Within PBE+D3(BJ), β-quartz SiO2 (remark: doubtful: it includes the strain energy of another functional's geometry) is found to have a relative total energy (P3221 phase taken as zero) of 10.43 meV per atom.